Computed values

Task: estimate the optB86b-vdW result for AgCuV2O4 [P-6m2].
Answer: near-Fermi-level density of states (DOS, window half-width ≈ 0.2 eV) 0.572 states/eV per atom, spin polarization around the Fermi energy -2.42 % and maximum atom-resolved spin moment 0.416 μ_B

Q: What does optB88-vdW give for Co8Pd [I4/mmm, #139] (+1% (001) biaxial strain)?
A: The near-Fermi-level density of states (DOS, window half-width ≈ 0.2 eV) is 1.155 states/eV per atom, the spin polarization around the Fermi energy is -74.74 % and the maximum atom-resolved spin moment is 1.680 μ_B.